DFT results

crystal	symmetry	functional	result
BaCaBi3	Pnna	r2SCAN+rVV10	quadrupole coupling size (Ca) 1.23 MHz; highest NQR line (Ca) 0.258 MHz
YCrWO6	Pna21	r2SCAN+U	electron density of states mass 2.2 m_e; effective density of conduction states at 300 K 8e+19 per cm³; distance to the next conduction band of its spin 0.02 eV; hole mass 11 m_e; hole density of states mass 11 m_e; effective density of valence states at 300 K 8.6e+20 per cm³
HfFe6Al6	Immm	DFT-r2SCAN	plasma frequency 3.19 eV; rms Fermi velocity 3.59 ×10⁵ m/s; resistivity times mean free path 19.5 ×10⁻¹⁶ Ω m²; lowest plasma frequency 2.31 eV; highest plasma frequency 4.35 eV; resistivity times mean free path along best axis 11.4 ×10⁻¹⁶ Ω m²
TaPtTe2	P21/c	r2SCAN+rVV10	mean Bader charge (Pt) -0.91 e; mean Bader charge (Ta) 1.35 e; mean Bader charge (Te) -0.22 e